DFT results

Crystal & Case & Method & Remark & Calculated centroid of the majority-spin V d-derived in-gap level, measured from the valence band maximum [eV] & Calculated bottom of the majority-spin vanadium d band inside the band gap above the valence-band edge [eV] & Calculated upper band edge of the in-gap V d level (majority spin) above the VB edge [eV] & Filling of the majority-spin V d level in the gap [%] & Localization on V of the majority-spin V d level in the gap [%] \\
\hline
Si3Ge:V (P-4m2, [V] = 7.5×10²⁰ cm⁻³, 6.25% of Ge sites) & ordered alloy, periodic array of neutral dopants, at the undoped r2SCAN lattice, no spin-orbit coupling & r2SCAN & not checked against measurements & 0.26 & 0.11 & 0.37 & 2.0 & 81 \\